{"formula": "bare Ru(0001)", "case": "MoCl5 adsorbed on a full inhibitor layer of butanethiol (bound by BuSH → C4H9S* + ½ H2; 5.7 per nm²), less one molecule per cell,, 1.57 nm² cell", "xc": "transition-state theory on rev-vdW-DF2//r2SCAN+rVV10", "remark": "not checked against measurements; it binds more strongly between the inhibitors; the adsorbed precursor is ionized, so this holds only at about one per cell; with estimated vibrations", "Arrhenius activation energy of molecular desorption (400 °C) [eV]": 1.51, "log10 of the rate constant of molecular desorption in s⁻¹ (250 °C)": 2.2, "log10 of the rate constant of molecular desorption in s⁻¹ (400 °C)": 5.5, "log10 of the rate constant of molecular desorption in s⁻¹ (550 °C)": 7.6}